vacant O site near the interface of SiO2 on the (001) surface of Si0.5Ge0.5 strained to Si, 0.4 Å into the amorphous SiO2 from interface 1, at a site bonded to 2 Si by TASK (remark: one site in one model; shallow levels aren't counted) => stable charge across the gap of Si0.5Ge0.5 0.00 e